DFT results

Formula  Symmetry  Theory  Remark  Top optical phonon [cm⁻¹]
TiIn3  I4/mmm  HSE06  without LO-TO splitting  198